HSE06 gives a (101̄1)-oriented surface of Ta₆V₇ [R3̄m, no. 166] (t_film = 12.8 Å) a workfunction of 4.0 eV.

HSE06 gives a neutral O vacancy (6-fold site) in Na4NpO5 [I4/m] (30-atom cell) a computed E_LUMO − E_HOMO of 0.461 eV, a net μ_spin per cell of 3 μB and a maximum site-projected spin moment of 1.125 μB.

r2SCAN gives a (112̄0)-oriented surface of KLiRhF₆ [P312, no. 149] (t_film = 10.5 Å) an ionisation energy of 7.1 eV.

PBEsol gives Se substituting for O (site 1 of 2) in ramsdellite TiO2 [Pnma] (1 in 16) a substitution energy E_sub of 4.7 eV.

PET-OMat-S (machine-learned potential) predicts that a (110)-oriented surface of Y₅Au₄Al [P4/mmm, no. 123] (t_film = 10.1 Å) has a specific surface energy of 0.9 J m-2.

PBEsol gives a substitutional W impurity at the vanadium site (W_V) in sulvanite-type Cu₃VTe₄ [P4̄3m, no. 215] (1 in every 4 substituted) (remark: doubtful: the moment doesn't fit the electron count, so bands are partly filled on this k-mesh) a net μ_spin per cell of 0.703 μB and a maximum site-projected spin moment of 0.237 μB.

HISS+SOC predicts that the (11-20) surface of B4PAs2Sb [R3m] (8.5 Å film) has an ionisation energy of 5.6 eV.

PET-OMat-S (machine-learned potential) gives a neutral vacant Si site (VSi) in Ni₆BSi₂ [P31m, no. 157] (27-atom supercell, referenced to the pure elements) a formation energy E_f of 2.7 eV.